Computed values

HSE06 run on C11H10N2O5S (P-1, No. 2) finished: theoretical least direct gap = 5.35 eV, theoretical band gap with spin-orbit coupling = 5.30 eV
r²SCAN run on NaNpWO4(SO4) (C2, No. 5) finished: theoretical least direct gap = 1.65 eV, theoretical band gap with spin-orbit coupling = 1.41 eV
HSE06 run on C6H12N2O6P2Zn2 (P21/c, No. 14) finished: theoretical least direct gap = 7.07 eV, theoretical band gap with spin-orbit coupling = 7.06 eV
HSE06 run on Pb2ThCl8 (Cm, No. 8) finished: theoretical least direct gap = 4.33 eV, theoretical band gap with spin-orbit coupling = 3.78 eV, theoretical least direct gap with spin-orbit coupling = 3.83 eV